DFT results

| compound | case | functional | remark | σ of the defect formation energy E^f over all sampled sites for q = -1 [eV] |
|---|---|---|---|---|
| interstitial Cl in amorphous InGaZnO4 (cooled at 3 K/ps) | Fermi level at the conduction band minimum, against ½Cl2 | HISS | a learned potential made the glass; not checked against measurements | 0.40 |